First-principles data

ZrPd2Au [#69] / HSE06 / D(E) averaged from about 0.4 eV below to about 0.4 eV above E_F: 0.267 states/eV per atom